Task: estimate the DFT-LDA result for Re2WO9 (space group P-3m1).
Answer: density 7.274 g cm⁻³ and avg. distance from W to its 6 NNs 1.896 Å

Task: estimate the DFT (PBEsol) result for YCo3Ni2 (space group Cmmm, orthorhombic).
Answer: density 8.079 g cm⁻³, mean nearest-neighbor separation 2.439 Å, lattice parameter a 4.887 Å, unit cell dimension b 8.299 Å, c 3.883 Å and avg. distance from Ni to its 6 NNs 2.413 Å

Task: estimate the DFT (PBEsol) result for Be2CdZnTe2Se2 (space group Cm, monoclinic).
Answer: density 5.417 g cm⁻³, mean nearest-neighbor separation 2.369 Å, lattice parameter a 13.49 Å, unit cell dimension b 4.003 Å, c 7.016 Å and ∠(a, c) of the conventional cell 99.78 deg

Task: estimate the r2SCAN meta-GGA result for ZrSe2 (space group P2_1/c, monoclinic).
Answer: density 5.787 g cm⁻³, mean nearest-neighbor separation 2.670 Å, lattice parameter a 6.453 Å, unit cell dimension b 6.720 Å, c 6.682 Å and ∠(a, c) of the conventional cell 99.28 deg
In the lab, ZrSe2 (hexagonal, P-3m1) shows a density of 5.48 g/cm³.

Task: estimate the DFT (PBE) result for BaSrHf2O6 (space group Fm-3m, cubic).
Answer: density 7.782 g cm⁻³, mean nearest-neighbor separation 2.256 Å, lattice parameter a 8.333 Å and avg. distance from Hf to its 5 NNs 2.083 Å

Q: What does DFT (PBEsol) give for Re2MoO9 (space group P-3m1)?
A: The density is 6.308 g cm⁻³, the mean nearest-neighbor separation is 1.878 Å, the lattice parameter a is 5.335 Å, the c is 6.540 Å and the avg. distance from Re to its 6 NNs is 1.881 Å.

Q: What does DFT (PBEsol) give for Cd2TiSnO6 (space group R3, rhombohedral)?
A: The density is 6.506 g cm⁻³, the mean nearest-neighbor separation is 2.025 Å, the lattice parameter a is 5.380 Å, the c is 14.89 Å, the avg. distance from Ti to its 6 NNs is 1.989 Å and the avg. distance from Sn to its 6 NNs is 2.084 Å.

Task: estimate the DFT (PBE) result for Al5InN3P3 (space group P31m).
Answer: density 3.325 g cm⁻³, mean nearest-neighbor separation 2.073 Å, lattice parameter a 6.110 Å, c 5.943 Å, average distance from Al to the nearest atom 1.998 Å and average distance from In to the nearest atom 2.235 Å

Task: estimate the DFT (PBEsol) result for Cs2CdSeSO6 (space group R3m).
Answer: density 4.927 g cm⁻³, mean nearest-neighbor separation 1.969 Å, lattice parameter a 5.733 Å, c 20.79 Å, avg. distance from Se to its 3 NNs 1.719 Å and avg. distance from S to its 3 NNs 1.551 Å

Q: What does DFT-LDA give for CsK2Cl3 (space group C2/m, monoclinic)?
A: The density is 3.243 g cm⁻³, the mean nearest-neighbor separation is 3.192 Å, the lattice parameter a is 10.79 Å, the unit cell dimension b is 7.564 Å, the c is 8.401 Å and the ∠(a, c) of the conventional cell is 108.6 deg.

Task: estimate the DFT (PBE) result for Ce2Ni5Cu5 (space group Amm2).
Answer: density 8.501 g cm⁻³, mean nearest-neighbor separation 2.531 Å, lattice parameter a 8.147 Å, unit cell dimension b 4.950 Å, c 8.636 Å and avg. distance from Ce to its 18 NNs 3.098 Å

Task: estimate the DFT (PBEsol) result for Eu2Cl3F (space group Pn-3m, cubic).
Answer: density 4.910 g cm⁻³, mean nearest-neighbor separation 2.867 Å, lattice parameter a 6.622 Å, avg. distance from F to its 4 NNs 2.867 Å and avg. distance from Cl to its 4 NNs 2.867 Å

Task: estimate the r2SCAN+D3(BJ) result for WHfSe4 (space group P1).
Answer: density 8.397 g cm⁻³, mean nearest-neighbor separation 2.571 Å and avg. distance from Hf to its 6 NNs 2.648 Å

Q: What does DFT (PBE) give for Ag3Ir (space group Pm-3m)?
A: The density is 12.78 g cm⁻³, the mean nearest-neighbor separation is 2.873 Å, the lattice parameter a is 4.062 Å, the avg. distance from Ir to its 12 NNs is 2.873 Å and the avg. distance from Ag to its 12 NNs is 2.873 Å.

Task: estimate the DFT (PBEsol) result for BaCa2PbO (space group P4/mmm, tetragonal).
Answer: density 5.620 g cm⁻³, mean nearest-neighbor separation 2.718 Å, lattice parameter a 4.956 Å, c 5.300 Å, avg. distance from Ba to its 2 NNs 2.650 Å and avg. distance from Ca to its 2 NNs 2.478 Å

Q: What does DFT (PBE) give for LiAgSnSbAs (space group Pmm2, orthorhombic)?
A: The density is 5.492 g cm⁻³, the mean nearest-neighbor separation is 2.714 Å, the avg. distance from Sb to its 6 NNs is 2.861 Å and the avg. distance from As to its 6 NNs is 2.726 Å.

Q: What does DFT (PBEsol) give for Zr4Co2FeNiIn2 (space group Amm2)?
A: The density is 8.318 g cm⁻³, the mean nearest-neighbor separation is 2.615 Å, the lattice parameter a is 3.264 Å, the unit cell dimension b is 10.03 Å, the c is 10.09 Å and the avg. distance from Ni to its 9 NNs is 2.702 Å.

Q: What does r2SCAN meta-GGA give for HfZrTi2O8 (space group Pmmm)?
A: The density is 5.886 g cm⁻³, the mean nearest-neighbor separation is 2.003 Å, the lattice parameter a is 3.112 Å, the unit cell dimension b is 6.673 Å, the c is 6.705 Å and the avg. distance from Hf to its 6 NNs is 2.054 Å.

Task: estimate the DFT (PBE) result for Cd2Mg3ZnO6 (space group Cm).
Answer: density 4.646 g cm⁻³, mean nearest-neighbor separation 2.028 Å, lattice parameter a 12.41 Å, unit cell dimension b 3.393 Å, c 8.012 Å and ∠(a, c) of the conventional cell 103.3 deg

Task: estimate the r2SCAN meta-GGA result for TaNbC2 (space group P4/mmm, tetragonal).
Answer: density 11.06 g cm⁻³, mean nearest-neighbor separation 2.236 Å, avg. distance from Ta to its 6 NNs 2.236 Å and avg. distance from Nb to its 6 NNs 2.236 Å

Q: What does DFT (PBEsol) give for ScGaO3 (space group C2/m, monoclinic)?
A: The density is 4.595 g cm⁻³, the mean nearest-neighbor separation is 1.889 Å, the lattice parameter a is 12.80 Å, the unit cell dimension b is 3.165 Å, the c is 5.942 Å and the ∠(a, c) of the conventional cell is 102.3 deg.

Task: estimate the DFT (PBEsol) result for CsK2GaCl6 (space group Fm-3m).
Answer: density 2.479 g cm⁻³, mean nearest-neighbor separation 2.747 Å, lattice parameter a 10.98 Å, avg. distance from Cs to its 6 NNs 3.125 Å and avg. distance from K to its 6 NNs 3.899 Å

Q: What does DFT-LDA give for In4Ga2Al2Sb5As3 (space group Pm, monoclinic)?
A: The density is 5.397 g cm⁻³, the mean nearest-neighbor separation is 2.589 Å, the lattice parameter a is 7.482 Å, the unit cell dimension b is 4.321 Å, the c is 14.36 Å and the ∠(a, c) of the conventional cell is 100.0 deg.

Q: What does DFT (PBE) give for HfGeO4 (space group Pc)?
A: The density is 8.149 g cm⁻³, the mean nearest-neighbor separation is 1.886 Å, the lattice parameter a is 4.881 Å, the unit cell dimension b is 4.949 Å, the c is 5.350 Å and the ∠(a, c) of the conventional cell is 96.45 deg.